First-principles data

Formula & Symmetry & Theory & Result \\
\hline
CuSSb & Pmn2$_1$ & r²SCAN & formation energy -0.14 eV/atom \\
BaCa4Pd2 & Ima2 & r²SCAN & volume 34.4 Å³/atom \\
C4H4CdN6S4 & C2/c & r2SCAN+rVV10 & electron density of states mass 3.3 m_e; effective density of conduction states at 300 K 1.5e+20 per cm³; distance to the next conduction band 0.13 eV; hole mass 5.1 m_e; hole density of states mass 5.9 m_e; effective density of valence states at 300 K 3.6e+20 per cm³ \\
As$_2$Ba$_2$Mg$_2$O & P6$_3$/mmc & HSE06 & calculated least direct gap 2.11 eV; calculated band gap with spin-orbit coupling 1.66 eV \\
O$_6$ReSr$_2$Tm & Fm$\bar{3}$m & r²SCAN & elastic constant (C11) 309 GPa; elastic constant (C12) 92.5 GPa; elastic constant (C44) 51.6 GPa \\
Mn3O4 & C2/m & HSE06 & calculated least direct gap 2.43 eV \\
Ba6Au2As & Pnnm & r²SCAN & nearest neighbours (Ba–As) 3.24 Å; nearest neighbours (Ba–Au) 3.32 Å \\
C8H23AgN2O5 & P-1 & r2SCAN+rVV10 shifted to the HSE06 gap & refractive index at 589 nm (at 39° from b) 1.58; refractive index at 589 nm (at 37° from c) 1.61; refractive index at 589 nm (at 39° from a) 1.63 \\